According to RPBE on r2SCAN+rVV10 geometries, a Pt(110)/m-HfO2(001) (P21/c)/Pt(110) capacitor under short-circuit boundary conditions (8 cation monolayers, lattice of the polar phase, twofold axis a pointing along the polar phase's long axis, fcc Pt pseudomorphically strained to the film, abrupt interfaces, one domain) (remark: the same calculation in HSE06 missed its lab check; the electrode is strained by up to 6.2%; an electrode reconstructed) has an interfacial EC − EF (top and bottom average) of 2.06 eV and an EF − E_VBM (mean of both interfaces) of 2.16 eV.
According to LAK on r2SCAN geometries, an O atom (bonded to 4 Zn; 3.97 Å from the defect) at interstitial H (charge -1; as a hydroxyl; nearest metals Zn at 2.5 Å, Zn at 2.5 Å, Zn at 2.5 Å, Zn at 2.8 Å and Ga at 3.2 Å) in amorphous phase of In-Ga-Zn-O with 1:1:4 cation stoichiometry (remark: such values missed their lab check; a learned potential made the glass; it may ionize in a larger cell; metals trap two of the electrons, and in HSE06 such forms are almost never as stable as charge +1) has a ¹⁷O quadrupole coupling C_Q (eQV_zz/h) of 3.74 MHz.
At the r2SCAN on PBEsol geometries level, randomly placed Ni atoms on Ru sites in ruthenium aluminide (RuAl) (space group Pm-3m) (Ru-site fraction 24%, overall site fraction 11.8/100) shows a Fermi-level DOS per atom of 0.51 states/(eV atom).
According to r2SCAN ΔSCF on r2SCAN+rVV10 geometries, an O atom (in C4H10AlO3; bonded to H, O and Al; donating an H bond to O) of the adsorbed product of the step O-AlEt2* + O3 → O-AlEt(CH2CH2-OOOH)* (earlier: AlEt3 monomer binds at O-H and loses Et as C2H6) on hydroxylated (0001) surface of α-Al2O3 with a bridging OH density of 15.3 nm⁻² (surface concentration Γ = 0.73 nm⁻²) (remark: its lab check passed, but had no case like this; the product may have lower forms) has an initial-state component of the O 1s binding energy shift with respect to the substrate line of 3.49 eV.